First-principles data

K₂FeAuF₆ in Fm-3m (transition: Néel) was studied in r2SCAN+U fit to orders, Monte Carlo, where its Néel temperature from energy mapping equals 30 K.
Within HSE06, Bi₄O₅Se in C2/m is found to have a calculated VBM–CBM gap of 1.4 eV.
HgAu₂S₂ in P2₁2₁2₁ was studied in r2SCAN+rVV10, where its density ρ equals 9.60 g cm⁻³, its E_hull (compound itself excluded from the hull) equals 5 meV/atom and its E_coh equals 3.04 eV per atom.
Within r2SCAN+U, K₂CoO₃ in Imm2 is found to have a density ρ of 2.91 g cm⁻³ and an E_hull (compound itself excluded from the hull) of 122 meV/atom.